{"formula": "GeSi5N8", "sg": "Pm", "case": "neutral Ge interstitial, 28-atom cell, from the pure elements", "xc": "PBEsol", "E_f [eV]": 5.34}
{"formula": "ruthenium", "case": "neutral lattice vacancy, 36-atom cell, from the pure elements", "xc": "EAM (force field)", "E_f [eV]": 2.18}
{"formula": "rhombohedral Ga4AlAs5", "sg": "R3m", "case": "neutral Ga-site vacancy (site 4 of 4), 40-atom cell, from the pure elements", "xc": "AM05", "remark": "doubtful: it includes the strain energy of another functional's geometry", "E_f [eV]": 3.22}
{"formula": "rhombohedral Al2TeSe", "sg": "R3m", "case": "neutral Te on the Se site, 28-atom cell, from the pure elements", "xc": "RPBE+D3", "remark": "doubtful: it includes the strain energy of another functional's geometry", "E_f [eV]": 0.66}
{"formula": "CuPt-ordered In2PAs", "case": "neutral interstitial P, 28-atom cell, from the pure elements", "xc": "PBEsol", "E_f [eV]": 2.47}
{"formula": "tetragonal lutetium nickel borocarbide", "sg": "I4/mmm", "case": "neutral interstitial C, 30-atom cell, from the pure elements", "xc": "r2SCAN", "remark": "doubtful: it includes the strain energy of another functional's geometry", "E_f [eV]": 2.50}
{"formula": "CaZnF4", "sg": "I41/a", "case": "neutral Zn vacancy, 24-atom cell, from the pure elements", "xc": "PBE", "remark": "doubtful", "E_f [eV]": 8.46}
{"formula": "cuprite copper(I) oxide", "case": "neutral O-site vacancy, 24-atom cell, O-rich", "xc": "PBEsol", "E_f [eV]": 2.25}
{"formula": "SrSiO3", "sg": "Pm-3m", "case": "neutral O interstitial, 40-atom cell, from the pure elements", "xc": "MACE-MPA-0 (machine-learned potential)", "E_f [eV]": 3.16}
{"formula": "scheelite-type hafnium germanate", "case": "neutral Ge on the Hf site, 24-atom cell, from the pure elements", "xc": "r2SCAN+rVV10", "remark": "doubtful: it includes the strain energy of another functional's geometry", "E_f [eV]": 8.90}
{"formula": "chalcopyrite ZnGeAs2", "sg": "I-42d", "case": "neutral O interstitial, 32-atom cell, from the pure elements", "xc": "MACE-MPA-0+D3(BJ) (machine-learned potential)", "E_f [eV]": -1.10}
{"formula": "trigonal vanadium disilicide", "sg": "P3_112", "case": "neutral vanadium on the Si site, 27-atom cell, Si-rich", "xc": "PET-OMat-S (machine-learned potential)", "E_f [eV]": 2.48}